Simulation summary

DD-RSH-CAM gives a W dopant on an As site (WAs) in tetragonal arsenic pentoxide (crystallographic site 4a located at 0.1, 0.1, 0) (remark: further charges may be stable) a transition level above valence band (+1/0) of 4.04 eV and a transition level below conduction band (+1/0) of 1.80 eV. r²SCAN predicts that an O–Re defect pair (OS–ReMo) in 2H-molybdenum disulfide has a transition level above valence band (+1/0) of 0.74 eV.